First-principles data

* ZrCoSi (0 0 1) (Pnma), t_film = 17.6 Å: DFT-HSE06 DOS within ~0.2 eV of E_F 0.507 states/eV per atom
* TiRh2Si (I4/mmm), (100) surface, 3.9 Å film: HSE12s+SOC (remark: doubtful: it includes the strain energy of another functional's geometry) E_surf 2.36 J m-2
* KRh₂P₂ (1 0 0) (I4/mmm), t_film = 7.8 Å: DFT-HSE06 DOS within ~0.2 eV of E_F 0.540 states/eV per atom
* Sn₄AsSeS₂ (P2/m), neutral As_Se center, supercell of 32 atoms: DFT-r2SCAN average nearest-neighbor outward relaxation at the defect site -0.086 Å, maximum change in position of a host atom 0.216 Å
* ScTiCu₄Al₂ (P4/mmm), neutral Sc_Cu center, supercell of 32 atoms: DFT-r2SCAN average nearest-neighbor outward relaxation at the defect site 0.031 Å, maximum change in position of a host atom 0.126 Å
* BaY₃Ru (Pmma): DFT-HSE06 theoretical bandgap energy 0.00 eV
* MgSO4 (I41/amd), (110) surface, 11.6 Å film: DFT-r2SCAN electron affinity (EA) 2.25 eV
* TaTi2C2Si (P-3m1), neutral B interstitial, 48-atom cell, from the pure elements: DFT-r2SCAN (remark: doubtful) formation energy 0.92 eV
* Ag₆TeO₈ (R3̄), neutral Hᵢ center, supercell of 30 atoms: DFT-PBEsol DOS within ~0.4 eV of E_F 0.347 states/eV per atom
* Mg₆ZnGa (Amm2), In_Ga center, substitution level 1/8: optB86b-vdW (remark: doubtful: it includes the strain energy of another functional's geometry) energy of substitution 0.02 eV
* Co2NiGa3 (P4/mmm), (110) surface, 3.9 Å film: DFT-PBEsol DOS within ~0.2 eV of E_F 1.127 states/eV per atom, electron spin polarization in an energy window around E_F -50.03 %, highest spin magnetic moment among all atomic sites 1.130 Bohr magnetons
* ScRu₂Ga₂ (P4/mbm): DFT-r2SCAN cell volume per atom 15.1 Å^3/atom
* SnGeSTe (Pm), two-dimensional crystal, layer count 2: DFT (LDA) energy of cleavage 0.62 J m-2
* Pd₃Te₂ (0001) (R32), t_film = 7.9 Å: DFT-r2SCAN average nearest-neighbor distance ⟨d_NN⟩ 2.653 Å, z_max − z_min of the slab's atomic positions 6.955 Å, minimum distance between any two atoms 2.618 Å
* ZnGeN₂ (112̄0) (R3m), t_film = 8.0 Å: DFT-r2SCAN E_surf 1.35 J m-2
* FeCoPt (I4mm), (110) surface, 3.8 Å film: HSEsol (remark: doubtful: the cells may be in different spin or electronic states, so their differences needn't come from the stated change) DOS within ~0.2 eV of E_F 0.347 states/eV per atom, electron spin polarization in an energy window around E_F -18.50 %, highest spin magnetic moment among all atomic sites 3.593 Bohr magnetons
* Ti4WGe3 (I4/mcm), (101) surface, 6.8 Å film: DFT-PBEsol DOS within ~0.2 eV of E_F 1.059 states/eV per atom
* Zr3Ti2Zn, (110) film, about 9 Å thick, with Mn for the outermost Ti: DFT-r2SCAN theoretical bandgap energy 0.00 eV
* Cr3Si4 (I4/mmm): DFT (LDA) (remark: doubtful: it includes the strain energy of another functional's geometry) formation energy -0.38 eV atom⁻¹
* TiCoNiCu (F4̄3m), Pt_Ni center, substitution level 1/8: r2SCAN+rVV10 energy of substitution -0.76 eV
* Bi₄As₂Se₃ (P3̄m1), Si_As center, substitution level 1/8: r2SCAN+D3(BJ) a 4.148 Å, lattice parameter c 16.61 Å, mean dopant–neighbour distance over the 6 closest atoms 2.914 Å, relative change in volume per atom -1.411 %
* SrPtGa₃ (C2/c), Si_Ga center (5-fold site), substitution level 1/18: DFT (LDA) (remark: doubtful: it includes the strain energy of another functional's geometry) energy of substitution -0.16 eV
* Pt2OCl2 (I41/amd): MACE-MPA-0 (machine-learned potential) formation energy -0.32 eV atom⁻¹
* Zr4RuAlC2 (P-6m2): DFT-PBEsol cell volume per atom 16.1 Å^3/atom